DFT results

- Eu₃GdAl₈ in No. 160: r2SCAN meta-GGA mean atoms-in-molecules (AIM) charge on Eu 1.05 e, mean atoms-in-molecules (AIM) charge on Gd 1.21 e, mean atoms-in-molecules (AIM) charge on Al -0.54 e
- BaMgGa4 in P6/mmm: r2SCAN meta-GGA mean atoms-in-molecules (AIM) charge on Ba 1.17 e, mean atoms-in-molecules (AIM) charge on Mg 1.52 e, mean atoms-in-molecules (AIM) charge on Ga -0.67 e
- ordered Ba₀.₇₅Sr₀.₂₅S in No. 65: r2SCAN+rVV10 mean atoms-in-molecules (AIM) charge on Ba 1.46 e, mean atoms-in-molecules (AIM) charge on Sr 1.54 e, mean atoms-in-molecules (AIM) charge on S -1.48 e
- CsRbGeSeS₂ in No. 12: r2SCAN+rVV10 mean atoms-in-molecules (AIM) charge on Cs 0.81 e, mean atoms-in-molecules (AIM) charge on Rb 0.83 e, mean atoms-in-molecules (AIM) charge on Ge 1.31 e, mean atoms-in-molecules (AIM) charge on Se -0.96 e, mean atoms-in-molecules (AIM) charge on S -0.99 e
- La3Ni7Cu2 in R-3m: r2SCAN meta-GGA mean atoms-in-molecules (AIM) charge on La 1.24 e, mean atoms-in-molecules (AIM) charge on Ni -0.47 e, mean atoms-in-molecules (AIM) charge on Cu -0.23 e
- BaGaSn in No. 187: r2SCAN meta-GGA mean atoms-in-molecules (AIM) charge on Ba 1.22 e, mean atoms-in-molecules (AIM) charge on Ga -0.50 e, mean atoms-in-molecules (AIM) charge on Sn -0.72 e
- Ca₃AgZn₃ in No. 12: r2SCAN meta-GGA mean atoms-in-molecules (AIM) charge on Ca 1.33 e, mean atoms-in-molecules (AIM) charge on Ag -1.00 e, mean atoms-in-molecules (AIM) charge on Zn -1.00 e
- Sc₂IrPtGa₄ in No. 38: r2SCAN meta-GGA mean atoms-in-molecules (AIM) charge on Sc 1.63 e, mean atoms-in-molecules (AIM) charge on Ir -1.76 e, mean atoms-in-molecules (AIM) charge on Pt -1.72 e, mean atoms-in-molecules (AIM) charge on Ga 0.06 e